According to DFT (PBEsol), the Y-Zn-Ga compound YZnGa (space group P6_3mc) (4 GPa) has a theoretical Eg of 0.00 eV. According to DD-RSH-CAM, the zinc indium aluminum telluride ZnInAlTe4 (space group I-4) has a theoretical Eg of 2.12 eV. According to HSE06 hybrid DFT, ordered In0.5Al0.5N (space group R-3m) has a theoretical Eg of 3.11 eV. In experiments on In0.5Al0.5N (alloy, wurtzite, P63mc), the optical gap is 2.56 eV (film, sputtered on sapphire, degenerate n-type 10^20-10^21 cm-3, Burstein-Moss shifted). According to DFT (PBEsol), Cd2MnO3 (space group P63mc) (remark: not the ground state) has a theoretical Eg of 0.00 eV.